DFT results

Pd2Au [C2/c], (001) surface, 11.6 Å film / r2SCAN / ⟨d_NN⟩: 2.781 Å / film thickness t from the outermost nuclear positions: 9.419 Å / shortest interatomic distance d_min: 2.773 Å